First-principles data

Crystal & Space group & Method & V/N [Å^3/atom] \\
\hline
MgZnSe2 & P4/mmm & CHGNet 0.3.0 (machine-learned potential) & 20.0 \\
FePt4Co2Ni & P-4m2 & GGA-PBE & 13.6 \\